Computed values

PtOF2 (Pca21) by r2SCAN+rVV10 with HSE06 band edges => p-type pinning level above the valence band edge 0.11 eV, n-type doping limit (E_CBM − EF) -0.22 eV